compound	space group	theory	remark	energy of mixing from PbS2 and SnS2 in the Pa-3 structure [meV/atom]
SnPbS4	P21/c	DFT-LDA	doubtful: it includes the strain energy of another functional's geometry	-1.302